First-principles data

r²SCAN predicts that Ce2NBr (P63/mmc) has a ΔEf of -1.6 eV atom⁻¹. the study of doping limits (r2SCAN+rVV10, against HSE06's band edges) predicts that CdCu2GeTe2S2 (Fmm2) has a Fermi-level limit for hole doping, measured upward from the top of the valence band of -0.15 eV, an n-type doping limit below the conduction band minimum of 0.33 eV and a min(n-type doping limit below CBM, p-type doping limit above VBM) of -0.15 eV.